First-principles data

HSE06 predicts that La on Zr's site next to Y on Zr's site in monoclinic ZrO2 in P21/c (charge -1, spin 1/2, about C1 symmetry, nucleus: Zr with 7 O at 2.05 to 2.25 Å, 3.07 Å from the atom with the most spin) (remark: this charge is never the stable one; the isotropic part is numerically unsure by about 3 MHz; the isotropic part lacks core polarization) has an isotropic ⁹¹Zr hyperfine coupling a of 4.07 MHz.